Computed values

LAK on r²SCAN geometries predicts that 4H-SiC:Ti (P63mc, [Ti] = 3.0×10²¹ cm⁻³, 6.25% of C sites) (periodic array of neutral dopants, site beside 4 Si (quasi-cubic), at the undoped r2SCAN lattice, site symmetry m, no spin-orbit coupling) (remark: not checked against measurements; the structure may be peculiar to so small a cell) has a computed mean energy of the fourth-lowest impurity band in the gap (above the valence band edge) of 3.20 eV, a computed bottom of the fourth-lowest impurity band in the gap (above the valence band edge) of 3.01 eV, a computed top of the fourth-lowest impurity band in the gap (above the valence band edge) of 3.47 eV, a filling of the fourth-lowest impurity band in the gap of 0.0 %, a share on Ti of the fourth-lowest impurity band in the gap of 51 % and a share on Ti's neighbors of the fourth-lowest impurity band in the gap of 15 %.